DFT results

Q: What does r2SCAN give for TaCoPd2 [Amm2]?
A: The states at the Fermi level is 0.51 per eV per atom.